Simulation summary

Within LAK on r2SCAN geometries, a Zn atom (bonded to 4 O; 2.50 Å from the defect) at interstitial H (charge -1; as a hydroxyl; nearest metals Zn at 2.5 Å, Zn at 2.5 Å, In at 2.7 Å, In at 2.9 Å and Zn at 3.0 Å) in amorphous In-Zn oxide (In:Zn = 1:2) (remark: such values missed their lab check; a learned potential made the glass; it may ionize in a larger cell; metals trap two of the electrons, and in HSE06 such forms are almost never as stable as charge +1; includes a lasting rearrangement of the glass) is found to have a quadrupole coupling C_Q of ⁶⁷Zn of 18.1 MHz.
A surface Al atom (bonded to 3 N, and to F of the adsorbate; 0.1 Å above the adsorbate-free surface's top heavy atom; one of 3 alike) beside reacted hexafluorobutadiene (split into 3 × F (on Al) and C4F3 (on Al and N)) on bare AlN(10-10) (coverage 1.08 per nm²) was studied in PBEsol ΔSCF on r2SCAN+rVV10 geometries (remark: its lab check passed, but had no case like this; its calibration, in a metal, may not carry over; other products may be lower), where its core-level Al 2p3/2 binding energy (from the vacuum level of the adsorbate-free surface, calibrated to one measured line) equals 77.98 eV.
The band of the O-H stretch of OH bonded to Ga and In (one mode per cell) at the reacting site after the step O-SiH2(NEt2)* + H2O → O-SiH2(OH)* + HNEt2 (earlier: SiH2(NEt2)2 binds at O-H and loses NEt2 as HNEt2) on amorphous InGaZnO4 with 6.9 OH per nm² (1.2 nm² cell) was studied in rev-vdW-DF2 (remark: such values missed their lab check in r2SCAN+rVV10; one small patch, and a learned potential made the glass; the product may have lower forms), where its harmonic wavenumber equals 3670 cm-1.
One N2 molecule in amorphous GeS2 network (bottleneck geometry for a single cell: centre to nearest atom of the empty glass 2.48 Å, shortest guest–glass separation N···S 2.76 Å) was studied in r2SCAN+rVV10 (remark: a learned potential made the glass; one of the path's saddles is unconfirmed, so the barrier may be too low), where its length of the hop over the barrier equals 1.6 Å, its largest net move of an atom of the glass in the hop over the barrier equals 0.8 Å, its barrier of that single hop from its shallower side (at coarser settings) equals 0.01 eV and its barrier of that single hop from its deeper side (at coarser settings) equals 0.11 eV.
Within G0W0@ωB97X-D3(BJ)//ωB97X-D3(BJ), gaseous ZnEt2(thf) (name: diethyl(tetrahydrofuran)zinc) is found to have a binding energy of occupied level 1 (counted from the highest, with levels of like energy grouped) of 8.2 eV.
Within RPBE-D3//r2SCAN+rVV10, SiH2(NEt2)2 adsorbed on bare rutile SnO2(110) (adsorbed without dissociation, 0.58/nm²) (remark: not checked against measurements; depends on the slab's thickness; at best metastable, as a reacted form is lower in r2SCAN+rVV10) is found to have an adsorption energy (negative if bound) of -1.49 eV.
A C atom (in a molecule with no bond to the surface; bonded to 3 H and O) of intact adsorbed Hf(MeCp)2Me(OMe) on (0001) surface of β-Si3N4 with NH2 and NH coverages of 6.0 and 6.0 nm⁻² (adsorption density 0.67 nm⁻²) was studied in PBEsol ΔSCF on r2SCAN+rVV10 geometries (remark: not checked against measurements), where its core-level C 1s binding-energy shift (relative to C bonded to 3 H and O in gaseous Hf(MeCp)2Me(OMe)) equals -1.38 eV.
Within r2SCAN+rVV10, monoclinic Hf0.5Zr0.5O2, space group P21/c, with Al on 9.38% and V on 9.38% of cation sites (zero pressure, one Hf13Zr13Al3V3O64 SQS) is found to have a mean static permittivity (at fixed strain) of 20.6, a lowest principal static permittivity (at fixed strain) of 16.1, a middle principal static permittivity (at fixed strain) of 21.9 and a highest principal static permittivity (at fixed strain) of 23.9.